{"compound": "amorphous indium zinc oxide with an atomic In:Zn ratio of 1:2", "system": "O atom (bonded to 2 In and 2 Zn at 1.98 to 2.49 Å), defect-free, quenched sample 2", "method": "LAK on r2SCAN geometries", "remark": "such values missed their lab check; a learned potential made the glass", "quadrupole coupling C_Q of ¹⁷O [MHz]": -2.43}
{"compound": "reaction step from AlH₃* and RhCl₃* to AlH₃Cl* and RhCl₂* on the Rh(111) facet", "method": "RPBE//rev-vdW-DF2", "remark": "the barrier may be far too high, as the path may not begin at the reactant's lowest pose", "activation barrier from the separately adsorbed reactants [eV]": 0.66}